Simulation summary

| formula | symmetry | case | method | remark | result |
|---|---|---|---|---|---|
| gas-phase reaction NbO(NEt2)3 → NbO(NEt2)2 + NEt2 | - | - | a collision-limit estimate on ωB97M-V//PBE0-D3(BJ) | not checked against measurements | upper-bound log10 k(p→∞) at 200 °C, with k in s⁻¹ -17.8; upper-bound log10 k(p→∞) at 300 °C, with k in s⁻¹ -11.1; upper-bound log10 k(p→∞) at 400 °C, with k in s⁻¹ -6.4 |
| MgO | - | sodium substituting for magnesium, charge state -1 | r2SCAN meta-GGA | - | off-center displacement of Na 0.00 Å |
| product complex of the gas-phase reaction Hf(CH3)2Cp2 + SiF(OSiH3)3 → Hf(CH3)Cp2F + Si(CH3)(OSiH3)3 | - | singlet; second reactant: a molecular model of a fluoride; surface modeled: silica | ωB97M-V//ωB97X-D3(BJ) | not checked against measurements | ΔH(298 K) relative to separated reactants -111.3 kJ/mol |
| Al | Fm-3m | step along [010] on the (100) surface, unreconstructed, one layer high, from the vicinal (701) surface with terraces 14.1 Å wide, for the Al atom with 11 neighbours within 3.41 Å | DFT (PBEsol) | - | outward displacement from the bulk position normal to the vicinal surface -0.03 Å; average change from bulk in the lengths of bonds to neighboring atoms -0.3 % |
| 4H-CSi | - | oxygen-vacancy pair (O_C–V_Si), 4H polytype, charge -2, on the Si site with 4 C at 1.88 to 1.89 Å and the C site with 4 Si at 1.88 to 1.90 Å, atom: C with 3 Si at 1.77 to 1.78 Å, 2.1 Å from the defect | r2SCAN ΔSCF | such values missed their lab check | carbon 1s core-electron binding energy minus its value at the same site in the defect-free lattice -2.67 eV; C 1s core-level binding energy shift relative to the average over C sites in the perfect crystal -2.70 eV; initial-state C 1s binding-energy shift with respect to the corresponding site in the pristine crystal -2.50 eV; final-state term of the C 1s CLS (referenced to the equivalent site in the defect-free bulk) -0.17 eV |
| Q³ α-cristobalite SiO2(101) surface (4.9 SiOH nm⁻²) | - | band of the bend of CH bonded to two C and Ru (mixed with the C-C stretch of CH bonded to two C and Ru; the 4th highest in wavenumber of 5 such; 2 modes per cell) at the reacting site after the step O-H* + Ru(EtCp)(dmpd) → O-Ru(EtCp)* + Hdmpd (dmpd = 2,4-dimethylpentadienyl), 1.6 nm² supercell | DFT (PBEsol) | not checked against measurements; the product may have lower forms | absolute IR intensity A per cell (E-field perpendicular to the surface) 68 km/mol |
| clean (100) surface of silicon with buckled dimers in a p(2×2) arrangement | - | one impact of a neutral 15 eV Ar atom, incident at 90° to the surface plane, undeflected path 1.79 and 0.84 Å from Si atoms at the top and 1.4 Å below it, respectively, target temperature 0 K, depth increasing inward from the highest host atom | r2SCAN molecular dynamics | one trajectory, not a mean | kinetic energy (KE) of the substrate atoms at a simulation time of 44.7 fs 2.08 eV; kinetic energy (KE) of the substrate atoms at a simulation time of 53.8 fs 3.15 eV; kinetic energy (KE) of the substrate atoms at a simulation time of 84.1 fs 5.19 eV; kinetic energy (KE) of the substrate atoms at a simulation time of 108.1 fs 4.33 eV; kinetic energy (KE) of the substrate atoms at a simulation time of 126.1 fs 4.00 eV; kinetic energy (KE) of the substrate atoms at a simulation time of 162.1 fs 3.69 eV |
| gaseous LuI2 | - | name: lutetium diiodide | ωB97M-V without VV10//ωB97X-D3(BJ) | not checked against measurements | isotropic static electronic polarizability 19.8 Å³ |
| defect complex of an oxygen vacancy and an added hydrogen atom near the a-SiO2/a-InGaZnO4 heterointerface (model 2) | - | within non-crystalline SiO2, 5.7 Å from interface no. 2 | TASK | one site in one model; the passivant doesn't stay bonded at the defect; its depth differs with its charge; the same calculation in HSE06 missed its lab check | ε(+3/+1) − E_VBM, a-InGaZnO4 0.55 eV |
| breakdown of CHCC already adsorbed on Co/Si-terminated CoSi2(110) into CH* and C2* | - | - | harmonic transition-state theory on optB88-vdW//rev-vdW-DF2 | the same calculation in rev-vdW-DF2 missed its lab check on barriers | base-10 logarithm of the forward reaction rate constant in s⁻¹ at 200 °C -3.5; base-10 logarithm of the forward reaction rate constant in s⁻¹ at 300 °C -0.6; base-10 logarithm of the forward reaction rate constant in s⁻¹ at 400 °C 1.4; log₁₀(k_−1/s⁻¹), reverse step, per site with θ = 1 for each reacting adsorbate, T = 300 °C 3.3 |
| reactant complex (RC) of the oxidative addition Co(CO)2(NO)(g) + CH3CH2I(g) → Co(C2H5)I(CO)2(NO)(g) | - | 2S+1 = 1 | r2SCAN-D4//ωB97X-D3(BJ) | not checked against measurements; spin-contaminated | ΔH(298 K) relative to separated reactants -82.4 kJ/mol |
| amorphous indium gallium zinc oxide with an atomic ratio of In:Ga:Zn = 2:1:2 | - | In atom (bonded to 6 O at 2.10 to 2.36 Å), defect-free, melt-quenched sample 4 | r2SCAN with semicore states | such values missed their lab check, which had only other elements; a learned potential made the glass | ¹¹⁵In NMR quadrupolar coupling parameter C_Q -230 MHz |
| Nd-doped antipolar orthorhombic Pbca ZrO2 with 6.25% Nd on the cation sites and 1.56% charge-compensating O vacancies on the O sites | - | zero external stress, random alloy modelled by one Zr30Nd2O63 SQS | r2SCAN+rVV10 | not checked against measurements | smallest pseudocubic lattice constant 5.057 Å; pseudocubic lattice parameter bpc, with apc ≤ bpc ≤ cpc 5.122 Å; longest pseudocubic lattice constant 5.283 Å |
| amorphous InGaZnO4 quenched at 270 K/ps | - | O atom (bonded to 1 In and 2 Zn; to 1 In and 3 Zn without the defect; 3.53 Å from the defect) at interstitial H (charge +1; as a hydroxyl; nearest metals Zn at 2.6 Å, Ga at 2.7 Å, In at 2.7 Å, Zn at 2.7 Å and Zn at 2.8 Å) | r2SCAN meta-GGA | such values missed their lab check; a learned potential made the glass | ¹⁷O NMR quadrupolar coupling parameter C_Q 4.26 MHz; EFG asymmetry parameter η 0.79 |
| F on O's site in amorphous In-Ga-Zn oxide (In:Ga:Zn = 10:1:1) | - | charge +1, as a fluoride ion, with F bonded to Ga at 1.95 Å, In at 2.17 Å, In at 2.36 Å | r2SCAN meta-GGA | a learned potential made the glass | harmonic frequency of the defect's highest localized mode with the host clamped 452 1/cm; AIM charge q(F) of that atom -0.81 e |
| amorphous indium gallium zinc oxide with an atomic ratio of In:Ga:Zn = 1:3:6 | - | O atom (bonded to 2 In and 2 Zn; 4.00 Å from the defect) at an O vacancy (charge +2; the missing O was bonded to 1 Ga and 3 Zn; nearest metals Zn at 2.2 Å, Ga at 2.5 Å, Zn at 2.6 Å, Zn at 2.7 Å and Zn at 3.4 Å) | r2SCAN meta-GGA | not checked against measurements; a learned potential made the glass; without the cell's charged background, about 0.2 eV higher per unit of positive charge; with the core hole its sign may differ | O 1s binding energy shift in the initial-state approximation, relative to the O mean in the pristine film 0.06 eV; initial-state O 1s core-level binding energy shift relative to the same atom in the defect-free structure 0.14 eV |